Crystal & Symmetry & Theory & Result \\
\hline
cubic ordered Cs$_{0.25}$Rb$_{0.75}$I & Pm$\bar{3}$m & PBEsol & m$_h$* (harmonic average over directions) 1.046 mₑ; shear modulus (VRH average) 4.97 GPa; Hill Young's modulus E$_H$ 12.92 GPa; maximum phonon frequency at Γ (simulation cell) 81.61 cm⁻¹; alloy formation enthalpy from the Fm$\bar{3}$m parent compounds RbI and CsI 6.577 meV atom⁻¹; polycrystalline Poisson's ratio ν (Hill average) 0.299 \\
tetragonal B$_2$AsBi & P$\bar{4}$m2 & HSE03 & calculated direct band gap 1.150 eV \\